Simulation summary

crystal & symmetry & case & method & formation energy [eV] \\
\hline
rhombohedral HfN$_4$Y$_4$ & R$\bar{3}$m, #166 & neutral N vacancy, nitrogen chemical potential at its upper limit & r2SCAN meta-GGA & 4.22 \\
orthorhombic Cu$_2$K$_2$Te$_4$Zr & Fmm2, #42 & neutral Te vacancy, tellurium chemical potential at its upper limit & r2SCAN+rVV10 & 3.02 \\
tetragonal FePt$_2$ & I4$_1$/amd, #141 & neutral Fe vacancy, iron chemical potential at its upper limit & r2SCAN meta-GGA & 1.51 \\
TlSe-type GaInTe$_2$ & I4/mcm, #140 & neutral Te vacancy, tellurium chemical potential at its upper limit & r2SCAN+rVV10 & 2.13 \\
monoclinic Lu$_2$MnO$_6$Zr & P2$_1$/c, #14 & neutral O vacancy, oxygen chemical potential at its upper limit & r2SCAN+U & 6.62 \\
trigonal CuS$_2$Y & P3m1, #156 & neutral Cu vacancy, copper chemical potential at its upper limit & r2SCAN meta-GGA & 0.58 \\
Co2AlO4 & Imma & neutral O vacancy, O-rich & r2SCAN meta-GGA & 4.78 \\
tetragonal AlMgPt$_2$ & P4/mmm, #123 & neutral Al vacancy, aluminum chemical potential at its upper limit & r2SCAN meta-GGA & 1.79 \\
monoclinic Ag$_2$MgSe$_4$Si & Pc, #7 & neutral Ag vacancy, silver chemical potential at its upper limit & r2SCAN+rVV10 & 0.86 \\
cubic GaN$_8$Zr$_7$ & Fm$\bar{3}$m, #225 & neutral N vacancy, nitrogen chemical potential at its upper limit & r2SCAN meta-GGA & 2.44 \\
Ca3Pt2 & R-3 & neutral Ca vacancy, Ca-rich & r2SCAN meta-GGA & 1.85 \\
monoclinic Mg$_2$Te$_3$Zn & Cc, #9 & neutral Mg vacancy, magnesium chemical potential at its upper limit & r2SCAN meta-GGA & 4.11 \\
In3AsSe3 & R3m & neutral Se vacancy, Se-rich & r2SCAN+rVV10 & 2.58 \\
orthorhombic Ir$_5$Y$_6$ & Immm, #71 & neutral Y vacancy, yttrium chemical potential at its upper limit & r2SCAN meta-GGA & 3.18 \\
cubic Al$_2$NZr$_3$ & P4$_1$32, #213 & neutral N vacancy, nitrogen chemical potential at its upper limit & r2SCAN meta-GGA & 4.22 \\
orthorhombic MgN$_2$Si & Pna2$_1$, #33 & neutral N vacancy, nitrogen chemical potential at its upper limit & r2SCAN meta-GGA & 5.76 \\
diopside (CaMgO$_6$Si$_2$) & C2/c, #15 & neutral O vacancy, oxygen chemical potential at its upper limit & r2SCAN meta-GGA & 6.01 \\
cubic MgN$_4$Zr$_3$ & Pm$\bar{3}$m, #221 & neutral N vacancy, nitrogen chemical potential at its upper limit & r2SCAN meta-GGA & 4.00 \\
monoclinic Li$_4$Mn$_3$O$_{16}$Ti$_5$ & Pm, #6 & neutral O vacancy, oxygen chemical potential at its upper limit & r2SCAN+U & 3.51 \\
monoclinic Bi$_3$S$_3$Se & P2$_1$/m, #11 & neutral Bi vacancy, bismuth chemical potential at its upper limit & r2SCAN+rVV10 & -0.74 \\
tetragonal Cr$_3$GeN & P$\bar{4}$2$_1$m, #113 & neutral N vacancy, nitrogen chemical potential at its upper limit & r2SCAN meta-GGA & 2.39 \\
tetragonal As$_5$BO$_{20}$Pb$_6$ & P$\bar{4}$, #81 & neutral O vacancy, oxygen chemical potential at its upper limit & r2SCAN meta-GGA & 2.07 \\
trigonal In$_2$N$_2$NbTi$_3$ & P3m1, #156 & neutral In vacancy, indium chemical potential at its upper limit & r2SCAN meta-GGA & 1.57 \\
monoclinic NbO$_6$TiY & P2$_1$/c, #14 & neutral O vacancy, oxygen chemical potential at its upper limit & r2SCAN+U & 5.90 \\